At the r2SCAN level, CaCuAlGe2 [I-4m2, #119] shows an optical absorption per unit volume of a small spherical particle in water between 400 and 700 nm of 9.0 μm²/μm³ and an optical absorption per unit volume of a small spherical particle in water between 700 and 1350 nm of 6.4 μm²/μm³.
According to r2SCAN, Zr3NiPt2ZnAl2 [Amm2, #38] has an optical absorption per unit volume of a small spherical particle in water between 400 and 700 nm of 14 μm²/μm³ and an optical absorption per unit volume of a small spherical particle in water between 700 and 1350 nm of 4.0 μm²/μm³.
According to r2SCAN, Sc2Rh2Zn15 [R-3m] has an optical absorption per unit volume of a small spherical particle in water between 400 and 700 nm of 17 μm²/μm³ and an optical absorption per unit volume of a small spherical particle in water between 700 and 1350 nm of 3.6 μm²/μm³.
According to r2SCAN, PtGeSe [P2_1/c, #14] has an optical absorption per unit volume of a small spherical particle in water between 400 and 700 nm of 6.8 μm²/μm³ and an optical absorption per unit volume of a small spherical particle in water between 700 and 1350 nm of 1.3 μm²/μm³.
According to r2SCAN, Hf3NbRh2 [P4/mmm, #123] has an optical absorption per unit volume of a small spherical particle in water between 400 and 700 nm of 18 μm²/μm³ and an optical absorption per unit volume of a small spherical particle in water between 700 and 1350 nm of 3.8 μm²/μm³.
According to r2SCAN, Ti3AlC4 [Pm-3m, #221] has an optical absorption per unit volume of a small spherical particle in water between 400 and 700 nm of 16 μm²/μm³ and an optical absorption per unit volume of a small spherical particle in water between 700 and 1350 nm of 7.4 μm²/μm³.
At the r2SCAN level, Nb3WMo4 [P4/mmm, #123] shows an optical absorption per unit volume of a small spherical particle in water between 400 and 700 nm of 11 μm²/μm³ and an optical absorption per unit volume of a small spherical particle in water between 700 and 1350 nm of 3.8 μm²/μm³.
At the r2SCAN level, A15 Ti3Hg [Pm-3n] shows an optical absorption per unit volume of a small spherical particle in water between 400 and 700 nm of 18 μm²/μm³ and an optical absorption per unit volume of a small spherical particle in water between 700 and 1350 nm of 3.4 μm²/μm³.